DFT results

Si₀.₈Al₀.₂O₀.₄₀₇N₀.₉₉₆ glass was studied in r2SCAN+rVV10 (remark: a learned potential made the glass), where its harmonic heat capacity (500 K) equals 0.967 J/(g K) and its harmonic heat capacity (600 K) equals 1.04 J/(g K).